## monoclinic Ba₃SrCu₂As₂O₂ (Pm, no. 6)
DFT-HSE06 results
theoretical energy gap: 1.30 eV

## orthorhombic SrPtAgGa₂ (Cmme, no. 67), Cd_Ag center, 1 in 6
DFT-r2SCAN results
energy of substitution: -0.13 eV

## Au5Cu2 (C2/c), (001) surface, 10.8 Å film
DFT-HSE06 results
theoretical energy gap: 0.00 eV

## sulvanite-type Cu₃VSe₄
DFT-r2SCAN results
volume per atom: 21.8 A^3/atom